With DFT (r2SCAN), we obtain for PdCu2AgAu intermetallic (C2/m) an absorption of a small sphere in water (400 to 700 nm) of 24 μm²/μm³ and an absorption of a small sphere in water (700 to 1350 nm) of 4.7 μm²/μm³. Calculations on CoCu intermetallic (R-3m) with hybrid DFT (HSE06) yield a calculated band gap of 0.0 eV. Calculations on Mg2Co2In intermetallic (Immm) with DFT (r2SCAN) yield a states at the Fermi level of 0.31 per eV per atom. With DFT (r2SCAN), we obtain for Mg2Ag3Zn2 intermetallic (C2/m) a colour CIELAB (L*) of 86, a colour CIELAB (a*) of -1, a colour CIELAB (b*) of -4 and a colour CIELAB (C*) of 4. Calculations on the 237Np Mössbauer spectrum of magnesium neptunium nitride Mg5NpN5 (C2/m) with DFT (r2SCAN) yield an isomer shift against NpAl2 (Np) of -55 mm/s. Calculations on Hf3Pd2Al4 intermetallic (C2/m) with DFT (r2SCAN) yield a mean interband ε2 from 800 to 2500 nm of 35. Calculations on Cu2Se3O6 (P-1) with r²SCAN+rVV10 shifted to the HSE06 gap yield a calculated onset above band gap of 0.00 eV, an onset of direct absorption at 10 per μm of 0.85 eV, a direct absorption at 589 nm of 13 per μm and an efficiency of an ideal solar cell 0.5 μm thick by direct absorption of 23.9 %. With hybrid DFT (HSE06), we obtain for the lead manganese rhenium oxide Pb2MnReO6 (C2/m) a calculated band gap of 0.1 eV. Calculations on Cs2Ag2MnBr6 (R-3m) with r²SCAN+U+rVV10 yield a mean electron effective mass of 0.29 m_e. Calculations on the zirconium palladium antimonide Zr3PdSb7 (Pnma) with DFT (r2SCAN) yield a states at the Fermi level per eV per atom of its element (Zr 4d) of 0.47, a states at the Fermi level per eV per atom of its element (Pd 4d) of 0.12, a states at the Fermi level per eV per atom of its element (Sb 5s) of 0.020 and a states at the Fermi level per eV per atom of its element (Sb 5p) of 0.18. Calculations on Sc6Cu2Ag intermetallic (Immm) with DFT (r2SCAN) yield a magnetisation of 0.029 T and a spin polarisation at Fermi level of -2 %. Calculations on TiNiRh4Zn2 intermetallic (P4/mmm) with DFT (r2SCAN) yield a bulk modulus of 212 GPa. With DFT (r2SCAN), we obtain for Y4RhIn3 intermetallic (P4/mmm) a mean Bader charge (Y) of 1.45 e, a mean Bader charge (Rh) of -1.90 e and a mean Bader charge (In) of -1.31 e. Calculations on FrRb2Ga9 (I-4m2) with DFT (r2SCAN) yield a hole mass (in the ab plane) of 0.18 m_e and a hole mass (along c) of 1.0 m_e. With DFT (r2SCAN), we obtain for BaPdIn2 (Cmcm) a volume of 27 Å³/atom. With DFT (r2SCAN), we obtain for Gd3IrGa2AlGe2 (Amm2) a resistivity times mean free path along worst axis of 45.4 ×10⁻¹⁶ Ω m². With r²SCAN+rVV10, we obtain for SbAsTe3 (Pnma) an electron mass (along b) of 0.088 m_e, an electron mass (along a) of 0.23 m_e and an electron mass (along c) of 9.8 m_e. With DFT (r2SCAN), we obtain for the gadolinium iron aluminum sulfide Gd3FeAlS7 (P63) a mean electron effective mass of 5.70 m_e. Calculations on Sc3Ag4Ge2 (P-62m) with DFT (r2SCAN) yield a unscreened plasma energy of free electrons of 3.70 eV, a least unscreened plasma energy over polarisations of 3.21 eV, a lowest plasmon of 11.68 eV, a sunlight absorbed by an opaque piece of 48 %, a daylight through a 10 nm film of 20 % and a width of hyperbolic range of 0.00 eV. With DFT (r2SCAN), we obtain for Nb4MoRu intermetallic (P4/mmm) a unscreened plasma energy of free electrons of 5.77 eV, a least unscreened plasma energy over polarisations of 4.62 eV, a lowest plasmon of 10.78 eV, a plasmonic quality −ε1/ε2 at 633 nm of 0.03, a sunlight absorbed by an opaque piece of 34 % and a daylight through a 10 nm film of 13 %. With DFT (r2SCAN), we obtain for the lanthanum tin silicide La5Sn2Si (Pbam) a log moment slope with log volume of 0.62 and a hydrostatic bulk modulus of 47.2 GPa. Calculations on Eu2SF2 (P-3m1) with DFT (r2SCAN) yield a calculated band gap of 0.5 eV. Calculations on magnesium telluride (Pmmn) with hybrid DFT (HSE06) yield a calculated least direct gap of 3.24 eV, a calculated band gap with spin-orbit coupling of 3.01 eV and a calculated least direct gap with spin-orbit coupling of 3.01 eV. In the lab, MgTe (phase not stated) shows a band gap of 3.49 eV. In the lab, MgTe (zincblende, F-43m) shows a band gap of 3.4 eV (direct, low temperature). Calculations on the cesium sodium yttrium chloride CsNaYCl5 (C2/c) with r²SCAN+rVV10 shifted to the HSE06 gap yield an onset of direct absorption at 1 per μm of 6.42 eV, a calculated onset above band gap of 0.20 eV, an onset of direct absorption at 10 per μm of 6.67 eV, a direct absorption at 589 nm of 0.00 per μm and an efficiency of an ideal solar cell 0.5 μm thick by direct absorption of 0.0 %.